Computed values

1. H-covered Si(001)-2×1, strained by +3.0% in its plane, reaction PH3(g) + H* → PH2* + H2(g) (exchange with a surface group; the two bonds swap partners) at a surface Si atom, surface cell area 2.51 nm²: ωB97M-V//r2SCAN+rVV10 with a CCSD(T) cluster correction (remark: not checked against measurements) ΔE_ads before reaction (negative if bound) -0.32 eV, net reaction energy including product desorption, from separated reactants to separated products -0.23 eV, energy of reaction from isolated reactants to adsorbed products, before any product desorbs -0.27 eV, energy of desorption of the gaseous product 0.04 eV
2. zinc-blende GeSi (F-43m), Co on Si's site: HSE06 hybrid DFT shortest Co–Ge bond length, q = 0 2.38 Å, magnitude of the Co displacement from its lattice site for defect charge 0 0.03 Å, shortest Co–Ge bond length, q = -1 2.35 Å, magnitude of the Co displacement from its lattice site for defect charge -1 0.04 Å, shortest Co–Ge bond length, q = -2 2.33 Å, magnitude of the Co displacement from its lattice site for defect charge -2 0.05 Å
3. fluorinated rutile SnO2(110), with 4.7 terminal F and 4.7 bridging F per nm², etch step *SnF + HF(g) → *SnF-F + H (on 1 O) (HF splitting its H-F bond), 1.29 nm² supercell: HSE06-D3(BJ)//r2SCAN+rVV10 (remark: sensitive to the slab's thickness) calculated gap between the highest occupied and lowest unoccupied levels of the thin slab before reaction, including surface states 3.25 eV, vacuum-referenced highest occupied eigenvalue of the slab prior to the step -10.97 eV, E_LUMO (slab, before reaction, vs. vacuum) -7.72 eV, calculated thin-slab energy gap at the reaction saddle point, taking surface states into account 3.23 eV, calculated band gap of the thin slab with adsorbed products, including surface states 3.25 eV
4. interstitial H near the interface of amorphous HfO2 on amorphous InGaZn4O7, 5.8 Å into the amorphous HfO2 from interface 2, bonded to 1 O at charge +1, bonded to 2 Hf at charge -1: HSE06 hybrid DFT (remark: one site in one model; its depth differs with its charge; this method missed its lab check) U_eff = E(q+1) + E(q−1) − 2E(q) at q = 0 -3.94 eV
5. the reaction CHNH2* → CNH2* + H* on Si-terminated NbSi2(10-12): rev-vdW-DF2 (remark: this method missed its lab check; the surface itself rearranges) forward barrier Ea,fwd, referenced to the adsorbed reactant 0.73 eV
6. Mo(NH)Br(ad) → Mo(HBr)N(ad) step on the Mo/N termination of β-Mo₂N(001): RPBE//rev-vdW-DF2 (remark: this method puts whole depositions too far uphill) ΔE of reaction with adsorbates at infinite separation 2.29 eV
7. aqueous cleavage of the Si-O bond of SiF2-O in the ring SiF2O(SiH2O) (a cluster model of strained SiO2) by water, 3 additional explicit water molecules, pure water, associative pathway, not the lowest one found: PBE0-D3(BJ)/SMD//B3LYP-D4 (remark: this method missed its lab check; rough, as a constrained structure stands in for a saddle) ΔG‡(25 °C, largest rise from reactants or any earlier minimum) 32.0 kJ/mol
8. organosilicate glass (SiCOH) with CH3/Si = 2/3 (Si₂₇C₁₈O₄₅H₅₄ model), one CH4 molecule, one cell's bottleneck site, center-to-nearest-atom distance 1.98 Å in the unperturbed glass, closest contact pair H/H at 2.02 Å, evaluated at the saddle point: r2SCAN+rVV10 (remark: the glass is a bond-switching model; one of the path's saddles is unconfirmed, so the barrier may be too low) 7th highest harmonic frequency of the guest (host atoms fixed) 1320 cm-1, 8th highest harmonic frequency of the guest (host atoms fixed) 1310 cm-1, 9th highest harmonic frequency of the guest (host atoms fixed) 1310 cm-1, 10th highest harmonic frequency of the guest (host atoms fixed) 270 cm-1, 11th highest harmonic frequency of the guest (host atoms fixed) 190 cm-1, 12th highest harmonic frequency of the guest (host atoms fixed) 160 cm-1
9. amorphous In-Ga oxide (In:Ga = 1:2), O atom (bonded to 3 Ga at 1.84 to 2.07 Å), defect-free, quenched sample 1: LAK on r2SCAN geometries (remark: such values missed their lab check; a learned potential made the glass) nuclear quadrupole coupling constant C_Q of ¹⁷O -5.49 MHz
10. gas-phase dissociative electron attachment e⁻ + PH2(OMe) → PH(OMe)⁻ + H: B2GP-PLYP-D3(BJ)//ωB97X-D3(BJ) (remark: not checked against measurements) 0 K thermochemical limit for the reaction 2.48 eV
11. SiOCH model surface of methylated a-SiO₂ (2.8 Si-CH₃/nm², 1.4 OH/nm²), reaction EtSH → SEt* + H* (by S-H scission, opening one of the surface's Si-O bonds; EtSH = ethanethiol), supercell area 1.45 nm², p_gas = 10 Pa: transition-state theory on HSE06-D3(BJ)//r2SCAN+rVV10 (remark: r2SCAN+rVV10 missed its lab check on sticking probabilities; one patch of a glass that a learned potential made; the slab may have a lower form) Arrhenius activation energy for reaction from the adsorbed state (250 °C) 1.45 eV, common logarithm of the forward reaction rate coefficient (per second, from the adsorbed state) at 250 °C -2.9, log10 of the back-reaction rate constant in s⁻¹ at 250 °C 1.9, log10 of forward reaction events per site per second at 250 °C, disregarding the reverse reaction -8.7
12. HfZrO4 (Pc), N on O's site next to Ta on Hf's site, polar orthorhombic phase, Hf and Zr in alternate (001) planes, charge 0, at a 4-fold site of O, C1 symmetry: RPBE at r2SCAN's lattice N–Ta bond length at the defect 1.991 Å
13. amorphous multicomponent oxide with In, Ga and Zn cations in a mole ratio of 1:2:1, H atom (of a hydroxyl; nearest O at 1.003 and 1.60 Å; its O has Ga at 1.89 Å (which has 4 O), In at 2.31 Å (6 O)) at interstitial H (charge -1; as a hydroxyl; nearest metals Ga at 2.3 Å, In at 2.5 Å, Ga at 2.6 Å, In at 2.8 Å and Ga at 2.9 Å): r2SCAN meta-GGA (remark: such values missed their lab check, which had only other elements; a learned potential made the glass; it may ionize in a larger cell; metals trap two of the electrons, and in HSE06 such forms are almost never as stable as charge +1; includes a lasting rearrangement of the glass) quadrupolar coupling C_Q(²H) 0.182 MHz, asymmetry ηQ of the quadrupole coupling tensor 0.17
14. freestanding ZrO₂ membrane with (111) faces and 5 cation layers, derived from the polar oIII polymorph (Pca2_1), polar axis ∥ c, 4 O_ads (peroxide)/46 Å² on each face: PBEsol on r2SCAN+rVV10 geometries (remark: not checked against measurements) energy of the parent bulk crystal relative to the bulk monoclinic (P21/c) phase 52.3 meV per cation, electron potential energy in vacuum outside the positive polar surface minus that outside the negative one -1.09 eV
15. surface reaction WF₆* + B* ⟶ WF₅* + BF* on the W(110) slab: rev-vdW-DF2 (remark: this method missed its lab check; an adsorbed state has a lower form, perhaps behind a barrier; DFT didn't follow the whole path) Ea relative to separately adsorbed reactants 0.56 eV
16. amorphous multicomponent oxide with In, Ga and Zn cations in a mole ratio of 2:2:1, In atom (bonded to 5 O; 3.41 Å from the defect) at interstitial H (charge -1; as H on metal; nearest metals In at 1.8 Å, Ga at 1.9 Å, Zn at 3.3 Å, In at 3.4 Å and In at 3.4 Å): LAK on r2SCAN geometries (remark: such values missed their lab check, which had only other elements; a learned potential made the glass; usually not the lowest form at this charge; includes a lasting rearrangement of the glass) ¹¹⁵In NQCC (C_Q) -225 MHz
17. gaseous OsI, name: osmium monoiodide: ωB97M-V//ωB97X-D3(BJ) Os(6s) character of the attached electron's orbital at the anion's equilibrium geometry 41 %, I(5p) character of the attached electron's orbital at the anion's equilibrium geometry 27 %, Os(5d) character of the attached electron's orbital at the anion's equilibrium geometry 18 %, fraction of the relaxed anion's excess-electron orbital outside the occupied free-atom shells 12 %, RMS orbital radius of the additional electron in the relaxed negative ion 2.3 Å
18. SiH₃(NiPr₂) on clean Ta-terminated θ-TaN(0001), adsorbed as the whole molecule, 1.12 per square nanometre: rev-vdW-DF2 (remark: the same calculation in r2SCAN+rVV10 missed its lab check; the surface is metastable, as it has a lower form; at best metastable, as a reacted form is lower in r2SCAN+rVV10) Ead (negative values indicate attraction to the surface) -3.22 eV
19. aqueous reaction with reactants Si(NH₂)₃(NHBH₂) and HF and products BH₂(NH₂) and SiF(NH₂)₃, 1 molar in pure water, molecules treated as undissociated, explicit solvent omitted: PBE0-D3(BJ)/SMD//B3LYP-D4 (remark: ωB97M-V favors borates' fluorination far too much, to judge by measurements; the continuum hydrates HF too weakly) reaction free energy at 25 °C -99.4 kJ/mol
20. gas-phase dissociative ionization e⁻ + BMe2(O2CH) → BMe2 + O2CH⁺ (rearranged) + 2 e⁻: PBE0-D3(BJ)//ωB97X-D3(BJ) (remark: not checked against measurements) 0 K thermochemical limit for the reaction 13.12 eV
21. bare Mo(110), reaction Ru(tmm)(CO)3 → Ru(tmm)(CO)2* + CO* (Ru(tmm)(CO)3 = tricarbonyl(trimethylenemethane)ruthenium) at a full inhibitor layer of bis(dimethylamino)dimethylsilane (bound by SiMe2(NMe2)2 → SiC6H17N2* + ½ H2; 2.0 per nm²), 1.54 nm² cell, gas at 10 Pa: transition-state theory on optB88-vdW//r2SCAN+rVV10 (remark: not checked against measurements; from a constrained structure, not a true saddle; the inhibitors move aside, over an unknown barrier; the rate leaves out the wait in a deeper state, so may be far too fast; the top may be a constrained point on the way into the layer; with estimated vibrations) log10 of the net rate per site in s⁻¹ at 150 °C, ignoring competing reactions 3.9, log10 of the net rate per site in s⁻¹ at 250 °C, ignoring competing reactions 2.9, log10 of the net rate per site in s⁻¹ at 350 °C, ignoring competing reactions 2.1
22. (001)-stacked superlattice of perovskite-structured SrTiO₃ and BaZrO₃, 2 and 2 cation planes in turn, stress-free, space group Pc, pseudocubic axes a ≤ b: DFT-LDA (remark: not checked against measurements; the cell is polar, so this may be a frozen ferroelectric's response; omits the quantum motion that keeps real SrTiO3 non-polar) ionic polarisation (point-charge model, formal valences) 18.2 μC/cm2
23. electron-impact cracking of CHBr gas to CH⁺ + Br + 2e⁻: PBE0-D3(BJ)//ωB97X-D3(BJ) (remark: a ground state's spin is unsure) 0 K thermochemical limit for the reaction 14.43 eV
24. perovskite SrTiO3 with 1 La for Sr and 1 Al for Ti in 4 formula units, lowest arrangement found, (111) film at -2% biaxial strain, space group P1, pseudocubic axes a ≤ b ≤ c: DFT (PBEsol) (remark: not checked against measurements; for one orientation of the dopants) a-axis lattice constant 3.812 Å, b-axis length 3.820 Å, c 3.846 Å, V_cell/Z 55.97 Å^3, avg. ∠M–X–M (X = anion linking MX₆ octahedra) 168.7 degrees, maximum absolute deviation of the lattice angles α, β, γ from 90° 1.5 degrees